First-principles data

Cl4OPaRb (C2/m) by r²SCAN with spin–orbit coupling => r2SCAN band gap with spin-orbit coupling 2.81 eV
VP2O7 (C2/c) by r²SCAN+U => elastic constant C11 78.8 GPa, elastic constant C12 5.7 GPa, elastic constant C13 9.2 GPa, elastic constant C22 63.3 GPa, elastic constant C23 18.0 GPa, elastic constant C33 133 GPa
Zr2Pd2In (P42/mnm) by r²SCAN => elastic constant C11 198 GPa, elastic constant C12 111 GPa, elastic constant C13 106 GPa, elastic constant C33 205 GPa, elastic constant C44 41.6 GPa, elastic constant C66 58.2 GPa
TiIr2Al3 (Pmc21) by r²SCAN => unscreened Drude ħω_p 2.82 eV, smallest principal Drude plasma energy ħω_p 1.14 eV, first (lowest) plasmon energy 19.56 eV, fraction of incident sunlight absorbed by an opaque specimen 48 %, daylight transmittance of a 10 nm film 24 %, width of the hyperbolic region 0.14 eV
Br4H2Pt (P-1) by r²SCAN+rVV10 => electron density-of-states effective mass 1.8 m_0, effective conduction band density of states (300 K) 6.3e+19 cm^-3, ΔE to next CB 2.38 eV, effective mass of holes 1.7 m_0, valence band DOS mass 3.7 m_0, effective density of states in the valence band at 300 K 1.8e+20 cm^-3
Cs2Ac2PaS6 (C2/m) by r²SCAN+rVV10 => per-atom electron population of the occupied Pa(5f) states 1.8, centre of gravity of the occupied Pa 5f states with respect to the top of the valence band -1.23 eV, per-atom electron population of the occupied S(3p) states 4.7, centre of gravity of the occupied S 3p states with respect to the top of the valence band -3.26 eV
CoRh2Te6 (C2/m) by r²SCAN+rVV10 => intraband plasma frequency 4.38 eV, RMS Fermi velocity 5.74 ×10⁵ m/s, ρ_0λ product 16.1 ×10⁻¹⁶ Ω m², minimum plasma frequency 3.53 eV, ħω_p (max) 5.07 eV, ρλ along the most favorable axis 12.1 ×10⁻¹⁶ Ω m²
FeMg2NbO6 (R3) by r²SCAN+U => elastic constant C11 311 GPa, elastic constant C12 130 GPa, elastic constant C13 98.9 GPa, elastic constant C33 274 GPa, elastic constant C44 75.2 GPa, elastic constant C14 17.1 GPa